Simulation summary

* shorted BaTiO₃ FeCAP (P4mm phase, (001) orientation) with RuO₂-terminated SrRuO₃(001) on both sides, 21 cation planes with BaO outermost, SrRuO₃ (Pm-3m perovskite) strained to the film's in-plane cell, sharp-interface monodomain model: PBEsol on r2SCAN+rVV10 geometries (remark: not checked against measurements; sensitive to spin; a band edge is near the Fermi level in r2SCAN+rVV10, so carriers may spill into the film) E⊥ in the film (normal to the film plane, negative if opposing P) -1.9 MV/cm
* BH₂OC(CH₃)(CHC(CH₃)(O)) surface species on Pt(111): r2SCAN+rVV10//rev-vdW-DF2 (remark: the same calculation in rev-vdW-DF2 missed its lab check on binding energies) harmonic free energy of adsorption at 10 Pa and 200 °C 0.38 eV, harmonic free energy of adsorption at 10 Pa and 300 °C 0.67 eV, harmonic free energy of adsorption at 10 Pa and 400 °C 0.96 eV